Compound	Symmetry	Method	Remark	Result
monoclinic Co2Sb2O5	C2/c, monoclinic	r2SCAN+U+rVV10	-	theoretical minimum vertical gap between the valence and conduction bands 3.04 eV
hexagonal SbB2O3(CO3)	P6_3/mmc, hexagonal	r2SCAN+rVV10	-	volumetric mass density 3.24 g cm⁻³; energy relative to competing phases 312 meV atom⁻¹; crystal binding energy relative to isolated atoms 5.69 eV/atom
(10-1) monoclinic Mg3MoN4 surface	P2/c, monoclinic	r2SCAN	-	specific surface energy 1.01 J m-2
(100) cubic Cd3ZnTe4 surface	P-43m, cubic	r2SCAN+rVV10	-	specific surface energy 0.47 J m-2
YSbSe4	Pnma	r2SCAN+rVV10	-	magnetization M 0.00 μB per atom
(103) tetragonal Ni4Pd3Cu surface	P4/mmm, tetragonal	r2SCAN	-	specific surface energy 1.79 J m-2
Hf3O4	P2/m	r2SCAN	the magnetic order is undecided	largest atomic magnetic moment 0.18 μ_B; magnetisation μ0M 0.03 T; unsigned degree of spin polarisation at EF 19 %
Ni6FeO7	R-3	r2SCAN+U	not an altermagnet	transport spin polarization for the optimal current direction 0.00 %; maximum altermagnetic splitting ΔE_max 0.00 eV; avg. altermagnetic splitting ΔE_avg 0.000 eV
(001) orthorhombic cobalt orthosilicate surface	Fddd, orthorhombic	r2SCAN	-	specific surface energy 0.75 J m-2
monoclinic NbTeF2	P2_1/m, monoclinic	r2SCAN+rVV10	-	magnetization M 0.00 μB per atom
monoclinic CaCuO2	C2/m, monoclinic	HSE06	-	enthalpy of formation -1.74 eV/atom
tetragonal LaFeGa2Al4	P4/mmm, tetragonal	PBEsol	-	largest atomic magnetic moment 0.84 μ_B; magnetisation μ0M 0.00 T; unsigned degree of spin polarisation at EF 0.00 %; E(lowest non-FM order) − E(FM) -17 meV per magnetic atom
NbV4CrAu2	P-4m2	r2SCAN	the magnetic order is undecided	largest atomic magnetic moment 2.37 μ_B; magnetisation μ0M 0.20 T; unsigned degree of spin polarisation at EF 7 %; E(lowest non-FM order) − E(FM) -74 meV per magnetic atom
triclinic CuMg4V2O10	P1, triclinic	HSE06	-	V/N 11.0 Å^3/atom
monoclinic AlB	C2/m, monoclinic	r2SCAN	-	magnetization M 0.00 μB per atom
Ti2CuSn	Ama2	r2SCAN	-	magnetization M 0.00 μB per atom